r2SCAN gives Ta₃V₂Mo (Cmmm) a closest Ta–Mo contact distance of 2.74 angstrom and a closest Ta–V contact distance of 2.75 angstrom.
r²SCAN+rVV10 gives RbSnSb (R3m) an E(VB) − E(VB−1) of 0.46 eV.
r2SCAN predicts that La₂Cu₄AgGe₃ (P-4m2) has a ρ × λ (worst axis) of 27.9 ×10⁻¹⁶ Ω m².
r2SCAN predicts that BaLaMg₂Rh (P4/mmm) has a Bader partial charge averaged over Ba sites of 0.86 e, a Bader partial charge averaged over La sites of 0.89 e, a Bader partial charge averaged over Mg sites of 0.91 e and a Bader partial charge averaged over Rh sites of -3.57 e.
r2SCAN gives Ti₂IrN (R-3m) a density of states at the Fermi level of 0.71 per eV per atom.
r2SCAN predicts that Hf₂ON₂ (P1) has a stiffness coefficient c11 of 384 GPa, a stiffness coefficient c12 of 152 GPa, a stiffness coefficient c13 of 150 GPa, a stiffness coefficient c22 of 373 GPa, a stiffness coefficient c23 of 151 GPa and a stiffness coefficient c33 of 362 GPa.
r2SCAN gives MgCu₆Zn₅ (Cmmm) an average volume of magnesium atoms by Bader partitioning of 5.3 Å3, an average volume of copper atoms by Bader partitioning of 14.0 Å3 and an average volume of zinc atoms by Bader partitioning of 12.9 Å3.
r²SCAN shifted to the HSE06 gap gives Fr₂YAgF₆ (Fm-3m) a lowest photon energy with direct absorption coefficient α_dir ≥ 10 μm⁻¹ of 7.92 eV, a direct optical absorption coefficient α at λ = 589 nm of 0.00 per μm and an ideal solar cell efficiency η (thickness L = 0.5 μm, direct absorption) of 0.0 %.
r²SCAN+rVV10 predicts that PI₃ (P6₃) has an in-plane electron effective mass m*_ab of 1.1 m_0 and an electron effective mass m_e* along the c direction of 1.9 m_0.
r2SCAN gives BaCu₄Si₂ (Cmmm) a Ba 5d contribution to N(E_F) in states per eV per Ba atom of 0.42, a Cu 3d contribution to N(E_F) in states per eV per Cu atom of 0.12 and a Si 3p contribution to N(E_F) in states per eV per Si atom of 0.59.
r²SCAN + spin-orbit coupling predicts that C₇H₁₇Cl₃NOTa (P-1) has an energy separation of the spin-split valence bands of 0.00 meV, a spin-splitting parameter α of the valence band of 0.00 eV Å, a conduction-band spin splitting Δ_c of 0.00 meV and a SOC-induced spin-splitting parameter α (conduction band) of 0.00 eV Å.
r²SCAN+rVV10 gives C₁₆H₁₄CaN₂O₄ (C2/c) a C 2p electron count per atom (filled states) of 2.7, an occupied C 2p band center relative to the valence band maximum of -4.93 eV, an O 2p electron count per atom (filled states) of 4.8, an occupied O 2p band center relative to the valence band maximum of -2.68 eV, a N 2p electron count per atom (filled states) of 3.6 and an occupied N 2p band center relative to the valence band maximum of -3.76 eV.